An O atom (of a hydroxyl; neighbours Ga at 1.87 Å (which has 4 O), Ga at 1.90 Å (4 O); H at 1.000 Å; 1.0 Å from the defect) at interstitial H (charge +1; as a hydroxyl; nearest metals Ga at 2.5 Å, Ga at 2.5 Å, Zn at 2.6 Å, In at 2.9 Å and In at 3.2 Å) in InGaZnO4 (amorphous, low density, 4.75 g/cm³) was studied in r²SCAN ΔSCF (remark: a learned potential made the glass; the structure isn't a minimum in HSE06; without the cell's charged background, about 0.2 eV higher per unit of positive charge), where its oxygen 1s core-level binding energy minus its mean value in the film without defects equals 2.01 eV.